With r2SCAN, we obtain for B8Cr4NbTa3 (Cm, No. 8) a formation energy per atom of -0.5 eV per atom. Calculations on Al4C6Nb3 (R-3m, No. 166) with optB88-vdW yield an electronic density of states near the Fermi level (within about 0.4 eV) of 0.255 states/eV per atom. With PBEsol+SOC, we obtain for the (100) surface plane of CoNi2Pt3 (C2/m, No. 12) (6.5 Å thick film) a vacuum work function of 5.3 eV. With PBEsol, we obtain for the (11-20) surface plane of As2PtRb4 (R-3m, No. 166) (5.8 Å thick film) an electronic density of states near the Fermi level (within about 0.2 eV) of 1.082 states/eV per atom.